Simulation summary

formula; space group; case; method; remark; result
CaGaGe; P63/mmc; -; r²SCAN; -; net magnetic moment μ 0.00 μ_B/atom
tetragonal perovskite strontium hafnate; -; point defect Co_i; the study of a defect (r²SCAN, against HSE06's band edges); -; "ΔHf of the defect at EF = E_VBM + Eg/2 in its most favorable growth limit 3.02 eV; E_f(Co_i) at EF = E_VBM + Eg/2 with μ_Co at its elemental value 3.02 eV"
Sc5Au4Tl; P4/mmm; -; r²SCAN; -; "ρ_calc 10.05 g cm⁻³; E_hull (compound itself excluded from the hull) 7 meV/atom; atomization energy per atom 4.32 eV atom⁻¹; density of states at the Fermi energy 0.66 per eV per atom"
Na3Ca3AlSb4; P63mc; (21-31) surface; r²SCAN+rVV10; -; surface energy γ 0.64 J m-2
CrB-type molybdenum monoboride; -; (111) slab; the study of adsorption in HSE06 (starting from r²SCAN's structures); -; energy of adsorption of CO from the Heyd–Scuseria–Ernzerhof (HSE06) functional -1.414 eV
BaNd2CuO5; P4/mbm; -; TASK; 4f levels left out; calculated TASK band gap indirectness (E_dir − Eg) 1.00 eV
Ta5Ru; C2/m; (201) slab; r²SCAN; -; surface energy γ 2.88 J m-2
YZr3N4; Cmmm; (201) slab, slab: large; the study of adsorption in BEEF-vdW (on RPBE's structures); -; standard deviation of the oxygen adsorption energy over the BEEF-vdW ensemble 0.42 eV
Cu2HgSnSeS3; Cm; -; r²SCAN; -; E_f -0.37 eV atom⁻¹
MnFeSi2; P21; -; r²SCAN; -; "ρ_calc 6.10 g cm⁻³; E_hull (compound itself excluded from the hull) 40 meV/atom; atomization energy per atom 4.60 eV atom⁻¹; density of states at the Fermi energy 0.50 per eV per atom"
BiAl(BO3)2; C2; -; HSEsol; -; calculated VBM–CBM gap 5.61 eV
In3AlN4; Cm; -; HSE06 with spin-orbit coupling where it matters, at 300 K; -; density of states effective mass of holes calculated with the HSE06 hybrid functional 1.32 m_e
VRh; Cmmm; -; r²SCAN; the magnetic order is undecided; net magnetic moment μ 0.00 μ_B/atom
spinel LiCrGeO4; Imma; (101) slab; HSE06, as a correction to r²SCAN+U+rVV10; about 0.4 eV more on a face of like energy; "HSE06 ionisation potential (IP) 6.57 eV; hybrid-functional (HSE06) electron affinity at the most stable facet 2.06 eV"
Be16Ge8Si7CP32; I-4; -; r²SCANh; -; E_f -0.36 eV atom⁻¹
ScZn15Ge16P32; I-4; -; HSE06; -; calculated VBM–CBM gap 0.30 eV